First-principles data

Crystal & Symmetry & Functional & Formation energy [eV per atom] \\
\hline
HgRb2STe & P21/m & r2SCAN+rVV10 & -0.93 \\
MgO12Pu3Rb4 & Im-3m & r2SCAN & -2.54 \\